DFT results

Ni2Th7N5 in Cmmm, (101) surface, no spin by r2SCAN → work function 2.6 eV
tetragonal MnS2 in I-42d, (100) face by r2SCAN+rVV10 → work function 5.9 eV